the gas-phase dissociative electron attachment e⁻ + GaCl(OH)2 → Ga(OH)2 + Cl⁻
functional: ωB97M-V//ωB97X-D3(BJ)
remark: not checked against measurements
0 K thermochemical threshold energy: 0.68 eV

amorphous indium gallium zinc oxide with an atomic ratio of In:Ga:Zn = 1:1:4, O atom (bonded to 2 Ga and 2 Zn; 3.13 Å from the defect) at an O vacancy (charge +2; the missing O was bonded to 1 In, 1 Ga and 2 Zn; nearest metals Zn at 1.7 Å, Zn at 2.1 Å, Ga at 2.3 Å, In at 2.7 Å and Zn at 3.1 Å)
functional: HSE06 on r2SCAN geometries
remark: such values missed their lab check; a learned potential made the glass
electric quadrupole coupling constant C_Q of the O-17 nucleus: -2.08 MHz

SiHBr* → SiH* + Br* on Si-terminated TiSi(210) (b < c < a)
functional: r2SCAN+rVV10//rev-vdW-DF2
remark: the same calculation in rev-vdW-DF2 missed its lab check
intrinsic activation energy of the surface step, from the adsorbed reactant: 0.23 eV

amorphous ZrO2 on amorphous Al2O3, O atom (bonded to 3 Al at 1.78 to 1.97 Å; 2.4 Å from the defect's centre; 1.6 Å into the amorphous Al2O3 from the interface) at an O vacancy (charge 0; 0.3 Å into the amorphous Al2O3 from the interface) in a stack
functional: PBEsol ΔSCF on HSE06 geometries
remark: atoms' shifts narrowly missed their lab check; one small model of the interface
O 1s BE shift vs. the same atom without the defect: 0.10 eV
initial-state contribution to the O 1s core-level shift relative to the same atom without the defect: 0.46 eV
ΔE_B^final(O 1s), screening term only, vs. the same atom without the defect: -0.36 eV

Si-I, Pt–Na defect pair (Pt_{Si}–Naᵢ), net spin 1 μB at charge +2 and 0 μB at charge +1
functional: DFT-r2SCAN
remark: the spin is unsure; the pair isn't bound at some charges; one charge would lose its carrier to a band; the carrier changes its orbital on the way; from an extrapolated curve; such barriers missed their lab check, and real ones can be far lower
ΔE_b for hole capture, q = +1 (classical, from potential energy curves along the configuration coordinate): 0.10 eV

amorphous indium gallium zinc oxide with an atomic ratio of In:Ga:Zn = 4:2:3, O atom (bonded to 2 In and 1 Ga at 1.81 to 2.25 Å), defect-free, quenched sample 4
functional: DFT-r2SCAN
remark: such values missed their lab check; a learned potential made the glass
electric quadrupole coupling constant C_Q of the O-17 nucleus: 3.84 MHz
η (EFG): 0.70

adsorbate-free β-Si₃N₄(0001), C atom (in C9H24HfN3; bonded to 3 H, N and Hf) of the adsorbed product of the step Hf(NEtMe)4 → Hf(NEtMe)3* + NEtMe*, coverage 0.67 per nm²
functional: HSE06 ΔSCF on r2SCAN+rVV10 geometries
remark: not checked against measurements; the surface is metastable, as it has a lower form; the product may have lower forms
carbon 1s core-level shift (CLS) from the C site with 3 H and one N as nearest neighbours in an isolated Hf(NEtMe)4 molecule: 2.00 eV

the gas-phase reaction cyclo[C(CCH)CHCHCHCHCH] → cyclo[C(CCH)CHCCHCHCH] + H
functional: RPBE//PBE0-D3(BJ)
heat of reaction, ΔH, at 298 K: 441.4 kJ/mol